r2SCAN run on Ca4SnSb in P4/mmm, no. 123 finished: electron occupation of the 5p subshell per antimony atom = 5.0, normalized first moment of the occupied Sb 5p projected density of states about EF = -3.10 eV